| Compound | Symmetry | System | Method | Density of states within about 0.4 eV of the Fermi energy [states/eV per atom] |
|---|---|---|---|---|
| Ga3CuPd4Y2 | No. 115 | neutral Cu-on-Ga antisite (5-fold site), 40-atom host supercell | r²SCAN+SOC | 0.482 |